DFT results

the first transition state in the aqueous cleavage of the Si-Ge bond of Si(GeH3)(OH)2-GeH3 (a cluster model of SiGe) by HF2⁻, 3 further explicit waters, etchant at 1 mol/L, associative path; at this point: Si-F forms | B3LYP-D4/C-PCM | Si-Ge distance (bond to the leaving group) 2.388 Å | magnitude of the imaginary frequency 101 cm-1 | Si-F distance (forming bond) 2.372 Å | angle between the forming bond and the bond to the leaving group 80 degrees
second transition state in the aqueous oxidation of the Si-Ge bond of Si(OSiH3)3-GeH3 (a cluster model of SiGe under its native oxide) by HO2⁻, 3 further explicit waters, etchant at 1 mol/L, multistep oxidation; at this point: Ge-O forms, Si-Ge breaks, O-O breaks and H transfer | B3LYP-D4/C-PCM | Si-Ge distance (bond to the leaving group) 2.530 Å | magnitude of the imaginary frequency 486 cm-1
intermediate in the aqueous oxidation of the Si-Ge bond of Si(SiH3)2(OH)-GeH3 (a cluster model of SiGe) by peracetic acid, 3 further explicit waters, etchant at 1 mol/L, multistep oxidation; at this point: adduct | B3LYP-D4/C-PCM | Si-Ge distance (bond to the leaving group) 2.521 Å
first transition state in the aqueous oxidation of the Si-Ge bond of Si(OSiH3)(GeH3)2-GeH3 (a cluster model of SiGe under its native oxide) by H2O2, 3 further explicit waters, etchant at 1 mol/L, multistep oxidation; at this point: Si-O forms and 2 H transfers | B3LYP-D4/C-PCM | Si-Ge distance (bond to the leaving group) 2.405 Å | magnitude of the imaginary frequency 451 cm-1 | Si-O distance (forming bond) 1.998 Å | angle between the forming bond and the bond to the leaving group 84 degrees
second transition state in the aqueous oxidation of the Si-Ge bond of Si(SiH3)2(OH)-GeH3 (a cluster model of SiGe) by HO2⁻, 3 further explicit waters, etchant at 1 mol/L, multistep oxidation; at this point: Ge-O forms, Si-Ge breaks, O-O breaks and H transfer | B3LYP-D4/C-PCM | Si-Ge distance (bond to the leaving group) 2.638 Å | magnitude of the imaginary frequency 415 cm-1
intermediate in the aqueous oxidation of the Si-Ge bond of Si(GeH3)3-GeH3 (a cluster model of SiGe) by HO2⁻, 3 further explicit waters, etchant at 1 mol/L, multistep oxidation; at this point: adduct | B3LYP-D4/C-PCM | Si-Ge distance (bond to the leaving group) 2.407 Å | Si-O distance (new bond) 1.901 Å | angle between the new bond and the bond to the leaving group 86 degrees
first transition state in the aqueous oxidation of the Si-Ge bond of SiH2(GeH3)-GeH3 (a cluster model of SiGe) by ClO⁻, 3 further explicit waters, etchant at 1 mol/L, multistep oxidation; at this point: Si-O forms | B3LYP-D4/C-PCM | Si-Ge distance (bond to the leaving group) 2.397 Å | magnitude of the imaginary frequency 82 cm-1 | Si-O distance (forming bond) 2.309 Å | angle between the forming bond and the bond to the leaving group 80 degrees
the first intermediate in the aqueous cleavage of the Si-Ge bond of Si(OSiH3)3-GeH3 (a cluster model of SiGe under its native oxide) by HF, 3 further explicit waters, etchant at 1 mol/L, associative path; at this point: adduct | B3LYP-D4/C-PCM | Si-Ge distance (bond to the leaving group) 2.393 Å | Si-F distance (new bond) 1.764 Å | angle between the new bond and the bond to the leaving group 87 degrees